DFT results

[LDA] ZrSnSTe2Se, free-standing 2D crystal: mean distance to the closest neighbouring atom = 2.661 Å, vertical height h between the lowest and highest atoms = 3.711 Å, unit-cell edge length a = 3.736 Å, length of lattice vector b = 6.767 Å, mean Se–neighbor distance (3 nearest neighbors) = 2.712 Å, mean Te–neighbor distance (3 nearest neighbors) = 2.900 Å
[r2SCAN] Al2NP [P3m1], (11-20) face, slab thickness = 7.0 Å: mean distance to the closest neighbouring atom = 1.956 Å, z_max − z_min of the slab's atomic positions = 6.316 Å, minimum atomic pair distance r_min = 1.799 Å
[PBEsol] Ga3PAs2 [P63mc], (10-10) face, slab thickness = 6.8 Å: mean distance to the closest neighbouring atom = 2.365 Å, z_max − z_min of the slab's atomic positions = 5.172 Å, minimum atomic pair distance r_min = 2.262 Å
[PBE] MnP-type platinum silicide, (010) face, slab thickness = 3.6 Å: mean distance to the closest neighbouring atom = 2.442 Å, z_max − z_min of the slab's atomic positions = 2.622 Å, minimum atomic pair distance r_min = 2.442 Å
[PBEsol] ordered Hf0.5Ti0.5GaAs [C2], (100) face, slab thickness = 8.9 Å: mean distance to the closest neighbouring atom = 2.632 Å, z_max − z_min of the slab's atomic positions = 6.916 Å, minimum atomic pair distance r_min = 2.570 Å
[PBE] WGeSi [I4mm], (100) face, slab thickness = 8.2 Å: mean distance to the closest neighbouring atom = 2.598 Å, z_max − z_min of the slab's atomic positions = 6.787 Å, minimum atomic pair distance r_min = 2.521 Å
[PBE] KMnS2 [C2/c], (001) surface, 9.7 Å film (remark: doubtful): mean distance to the closest neighbouring atom = 2.451 Å, z_max − z_min of the slab's atomic positions = 9.069 Å, minimum atomic pair distance r_min = 2.116 Å
[PBEsol] In4BrCl3, sheet: mean distance to the closest neighbouring atom = 2.838 Å, vertical height h between the lowest and highest atoms = 3.540 Å, unit-cell edge length a = 6.118 Å, mean Cl–neighbor distance (5 nearest neighbors) = 3.060 Å, mean Br–neighbor distance (5 nearest neighbors) = 3.081 Å
[PBEsol] PdIn [Pm-3m], (110) face, slab thickness = 6.9 Å: mean distance to the closest neighbouring atom = 2.760 Å, z_max − z_min of the slab's atomic positions = 4.859 Å, minimum atomic pair distance r_min = 2.698 Å
[PBEsol] TiNiGe [Pnma], (100) face, slab thickness = 12.4 Å: mean distance to the closest neighbouring atom = 2.373 Å, z_max − z_min of the slab's atomic positions = 11.47 Å, minimum atomic pair distance r_min = 2.254 Å
[PBE+D3(BJ)] As2Se3 (arsenic selenide) [P21/c], free-standing 2D crystal, layer count 1: mean distance to the closest neighbouring atom = 2.417 Å, vertical height h between the lowest and highest atoms = 2.967 Å, unit-cell edge length a = 4.207 Å, length of lattice vector b = 12.07 Å
[PBEsol] Ni2CuZn3 [P4/mmm], (110) face, slab thickness = 5.7 Å: mean distance to the closest neighbouring atom = 2.446 Å, z_max − z_min of the slab's atomic positions = 3.931 Å, minimum atomic pair distance r_min = 2.381 Å
[PBE] tetragonal copper mercury iodide, (101) face, slab thickness = 5.6 Å: mean distance to the closest neighbouring atom = 2.574 Å, z_max − z_min of the slab's atomic positions = 4.450 Å, minimum atomic pair distance r_min = 2.527 Å
[PBE] ordered Mg0.5Zn0.5O [Pmn21], (100) face, slab thickness = 8.3 Å: mean distance to the closest neighbouring atom = 1.943 Å, z_max − z_min of the slab's atomic positions = 6.626 Å, minimum atomic pair distance r_min = 1.891 Å
[PBEsol] chalcopyrite AgInS2 [I-42d], (110) surface, 4.1 Å film: mean distance to the closest neighbouring atom = 2.409 Å, z_max − z_min of the slab's atomic positions = 2.965 Å, minimum atomic pair distance r_min = 2.395 Å
[PBE+D3(BJ)] GeP (germanium phosphide) [C2/m], free-standing 2D crystal, 2 layers thick: mean distance to the closest neighbouring atom = 2.356 Å, vertical height h between the lowest and highest atoms = 10.93 Å, mean spacing of neighbouring layers = 6.017 Å
[r2SCAN] SrPd2As2 [I4/mmm], (100) face, slab thickness = 6.5 Å: mean distance to the closest neighbouring atom = 2.624 Å, z_max − z_min of the slab's atomic positions = 4.695 Å, minimum atomic pair distance r_min = 2.453 Å
[PBE] ordered InP0.5Sb0.5 [R-3m], (11-20) face, slab thickness = 6.0 Å: mean distance to the closest neighbouring atom = 2.750 Å, z_max − z_min of the slab's atomic positions = 4.137 Å, minimum atomic pair distance r_min = 2.624 Å
[PBE+D3(BJ)] Sn3SeS5 [R3], sheet, 1 layer: mean distance to the closest neighbouring atom = 2.593 Å, vertical height h between the lowest and highest atoms = 3.116 Å, unit-cell edge length a = 6.380 Å
[LDA] D019 Mg3Sn, (0001) face, slab thickness = 10.3 Å: mean distance to the closest neighbouring atom = 3.058 Å, z_max − z_min of the slab's atomic positions = 7.734 Å, minimum atomic pair distance r_min = 3.045 Å
[PBE] PdNiSi2 [P21], (100) surface, 9.1 Å film: mean distance to the closest neighbouring atom = 2.372 Å, z_max − z_min of the slab's atomic positions = 8.116 Å, minimum atomic pair distance r_min = 2.337 Å
[PBEsol] TiTaRu2 [P4/mmm], (110) face, slab thickness = 4.3 Å: mean distance to the closest neighbouring atom = 2.551 Å, z_max − z_min of the slab's atomic positions = 2.162 Å, minimum atomic pair distance r_min = 2.548 Å
[r2SCAN] ordered Hf0.5Zr0.5O2 [Pc], (010) face, slab thickness = 15.1 Å: mean distance to the closest neighbouring atom = 2.061 Å, z_max − z_min of the slab's atomic positions = 14.33 Å, minimum atomic pair distance r_min = 1.959 Å
[PBE] Bi4PO4Cl [C2/m], (010) surface, 3.9 Å film: mean distance to the closest neighbouring atom = 2.248 Å, z_max − z_min of the slab's atomic positions = 2.088 Å, minimum atomic pair distance r_min = 2.072 Å
[PBE] CaSeO3 (calcium selenite) [Pnma], (110) face, slab thickness = 10.3 Å: mean distance to the closest neighbouring atom = 1.840 Å, z_max − z_min of the slab's atomic positions = 10.00 Å, minimum atomic pair distance r_min = 1.691 Å
[PBE] pyrite-type CdSe2, (001) face, slab thickness = 6.7 Å: mean distance to the closest neighbouring atom = 2.519 Å, z_max − z_min of the slab's atomic positions = 5.010 Å, minimum atomic pair distance r_min = 2.410 Å
[PBEsol] tetragonal SiS2 [I-42d], (110) surface, 11.4 Å film: mean distance to the closest neighbouring atom = 2.093 Å, z_max − z_min of the slab's atomic positions = 11.29 Å, minimum atomic pair distance r_min = 1.947 Å
[PBEsol] TiWTaC3 [P3m1], (11-20) surface, 4.6 Å film: mean distance to the closest neighbouring atom = 2.093 Å, z_max − z_min of the slab's atomic positions = 3.243 Å, minimum atomic pair distance r_min = 2.035 Å
[PBEsol] β-InGaO3, (100) face, slab thickness = 12.7 Å: mean distance to the closest neighbouring atom = 1.906 Å, z_max − z_min of the slab's atomic positions = 10.62 Å, minimum atomic pair distance r_min = 1.822 Å
[PBE] Ru3Ni [Cmc21], (110) face, slab thickness = 4.5 Å: mean distance to the closest neighbouring atom = 2.458 Å, z_max − z_min of the slab's atomic positions = 3.008 Å, minimum atomic pair distance r_min = 2.427 Å
[PBE+D3(BJ)] InGaTe2 [P63mc], sheet, 2 layers: mean distance to the closest neighbouring atom = 2.691 Å, vertical height h between the lowest and highest atoms = 13.92 Å, mean spacing of neighbouring layers = 8.591 Å
[PBE+D3(BJ)] ScCl3 [R-3], sheet, 2 layers: mean distance to the closest neighbouring atom = 2.493 Å, vertical height h between the lowest and highest atoms = 8.776 Å, mean spacing of neighbouring layers = 5.929 Å